Task: estimate the LDA result for the (0001) surface of Ir2In3 in P-3m1 (16.5 Å film).
Answer: density of states within about 0.2 eV of the Fermi level 0.538 states/eV per atom

Task: estimate the r2SCAN result for a (112̄0) surface slab of Ni₂CuIn₂ (~8 Å thick, indexed on the ordered crystal's axes, outermost In replaced by Sn).
Answer: density of states within about 0.2 eV of the Fermi level 0.633 states/eV per atom

Task: estimate the r2SCAN+SOC result for the (010) facet of Nb₃Pd in Cmmm (4.4 Å slab).
Answer: density of states within about 0.2 eV of the Fermi level 0.868 states/eV per atom

Task: estimate the HSE06 result for the (100) surface of CaMnSb2 in P4/nmm (4.3 Å film) (remark: not the ground state).
Answer: density of states within about 0.2 eV of the Fermi level 0.311 states/eV per atom and largest spin moment on one atom 4.396 μB

Task: estimate the PBEsol result for a (110) film of CaLaZnIn (about 8 Å thick, with Sr for the outermost Ca).
Answer: density of states within about 0.2 eV of the Fermi level 0.637 states/eV per atom

Q: What does HSE06 give for a (110) film of YZr2Ga (about 8 Å thick (on the ordered crystal's own axes))?
A: The density of states within about 0.2 eV of the Fermi level is 0.708 states/eV per atom.

Q: What does PBEsol give for Hf₅Ru₄Ni in P4/mmm?
A: The density of states within about 0.2 eV of the Fermi level is 0.604 states/eV per atom, the shear modulus (Hill average) is 84.40 GPa, the Young's modulus (Hill average) is 221.9 GPa, the elastic constant C11 is 351.9 GPa, the elastic constant C12 is 119.4 GPa and the elastic constant C13 is 144.2 GPa.

Task: estimate the HISS result for Sc₅PtNi₄ in P4/mmm.
Answer: density of states within about 0.2 eV of the Fermi level 0.537 states/eV per atom

Task: estimate the PBEsol result for the (100) facet of Mg₂LaPd in Cmcm (10.7 Å slab).
Answer: density of states within about 0.2 eV of the Fermi level 0.771 states/eV per atom

Q: What does HSE06 give for the (100) facet of D023 MgAg₃ (10.2 Å slab) (remark: doubtful)?
A: The density of states within about 0.2 eV of the Fermi level is 0.312 states/eV per atom.

Q: What does optB86b-vdW give for a (110) film of TiRu2Ge (about 8 Å thick, with Pb for the outermost Ge)?
A: The density of states within about 0.2 eV of the Fermi level is 0.652 states/eV per atom.

Q: What does r2SCAN+D3(BJ)-ATM give for the (010) facet of La₂InGe in Amm2 (4.6 Å slab) (remark: doubtful)?
A: The density of states within about 0.2 eV of the Fermi level is 1.025 states/eV per atom.

Task: estimate the r2SCAN result for the (110) surface of VCrIrSi in F-43m (4.1 Å film) (remark: doubtful).
Answer: density of states within about 0.2 eV of the Fermi level 0.599 states/eV per atom, spin polarisation near the Fermi level -28.20 % and largest spin moment on one atom 3.137 μB

Q: What does r2SCAN give for the (001) surface of TiNiP in Pnma (13.7 Å film)?
A: The density of states within about 0.2 eV of the Fermi level is 0.825 states/eV per atom.

Q: What does PBEsol give for a (112̄0) surface slab of InGa₄Bi (about 7 Å thick, with tin in place of the outermost gallium) (remark: doubtful)?
A: The density of states within about 0.2 eV of the Fermi level is 0.549 states/eV per atom.

Q: What does BLYP give for MgHfZrPd in P4mm?
A: The density of states within about 0.2 eV of the Fermi level is 0.600 states/eV per atom and the mean Fermi velocity is 4.399 10⁵ m/s.

Q: What does HSE06 give for a (001) surface slab of CrP₄ (chromium tetraphosphide) (~11 Å thick) (remark: doubtful)?
A: The density of states within about 0.2 eV of the Fermi level is 0.081 states/eV per atom, the spin polarisation near the Fermi level is -25.92 % and the largest spin moment on one atom is 2.629 μB.

Task: estimate the r2SCAN+rVV10 result for the (001) facet of Ta₂Cr in I4/mmm (19.3 Å slab).
Answer: density of states within about 0.2 eV of the Fermi level 0.851 states/eV per atom

Task: estimate the HISS+SOC result for the (101) facet of Sc₂Sb in P4/nmm (14.7 Å slab).
Answer: density of states within about 0.2 eV of the Fermi level 0.664 states/eV per atom

Task: estimate the PBEsol result for a (110) surface slab of MoMnAs (~8 Å thick, indexed on the ordered crystal's axes, outermost Mn replaced by Ti).
Answer: density of states within about 0.2 eV of the Fermi level 0.729 states/eV per atom

Q: What does r2SCAN give for the (110) facet of inverse Heusler Mn₂CoGe (6.0 Å slab)?
A: The density of states within about 0.2 eV of the Fermi level is 0.539 states/eV per atom and the largest spin moment on one atom is 3.743 μB.

Task: estimate the r2SCAN result for a (100) film of MnAl (about 8 Å thick (on the ordered crystal's own axes), with Ga for the outermost Al).
Answer: density of states within about 0.2 eV of the Fermi level 0.508 states/eV per atom, spin polarisation near the Fermi level -21.77 % and largest spin moment on one atom 3.706 μB

Q: What does HSE06 give for a (10-10) film of YPt2Ga (about 11 Å thick (on the ordered crystal's own axes))?
A: The density of states within about 0.2 eV of the Fermi level is 0.364 states/eV per atom.

Task: estimate the HSE06 result for the (001) surface of Sc2W2C3 in C2/m (10.3 Å film).
Answer: density of states within about 0.2 eV of the Fermi level 0.513 states/eV per atom

Task: estimate the PBEsol result for NbVSb₄ in Cm.
Answer: density of states within about 0.2 eV of the Fermi level 0.215 states/eV per atom, shear modulus (Hill average) 73.49 GPa, Young's modulus (Hill average) 178.8 GPa, Poisson's ratio (Hill average) 0.217, longitudinal speed of sound in a polycrystal 4.971 km/s and transverse speed of sound in a polycrystal 2.989 km/s

Q: What does PBEsol give for the (110) facet of Y₂ZnAl in Fm3̄m (5.0 Å slab)?
A: The density of states within about 0.2 eV of the Fermi level is 1.072 states/eV per atom.

Task: estimate the HISS result for the (101̄0) facet of PdAg₃ in P6₃/mmc (9.8 Å slab) (remark: doubtful).
Answer: density of states within about 0.2 eV of the Fermi level 0.264 states/eV per atom

Q: What does vdW-DF2 give for the (112̄0) facet of Ti₂PBi in P6₃/mmc (7.3 Å slab)?
A: The density of states within about 0.2 eV of the Fermi level is 0.749 states/eV per atom.

Task: estimate the rev-vdW-DF2 result for TiW₂ in I4/mmm.
Answer: density of states within about 0.2 eV of the Fermi level 0.966 states/eV per atom and mean Fermi velocity 4.322 10⁵ m/s

Task: estimate the PBEsol result for the (001) surface of Ag2Cu3 in P4/nmm (16.4 Å film).
Answer: density of states within about 0.2 eV of the Fermi level 0.294 states/eV per atom

Task: estimate the PBEsol result for Ir₂PtNiAl₄ in P4mm.
Answer: density of states within about 0.2 eV of the Fermi level 0.265 states/eV per atom, shear modulus (Hill average) 85.54 GPa, Young's modulus (Hill average) 226.6 GPa, elastic constant C11 324.1 GPa, elastic constant C12 146.0 GPa and elastic constant C13 188.7 GPa

Task: estimate the rVV10 result for a (111) surface slab of Pd₂Ni₆N (~8 Å thick, indexed on the ordered crystal's axes, outermost Ni replaced by Cu).
Answer: density of states within about 0.2 eV of the Fermi level 1.026 states/eV per atom, spin polarisation near the Fermi level -21.39 % and largest spin moment on one atom 0.221 μB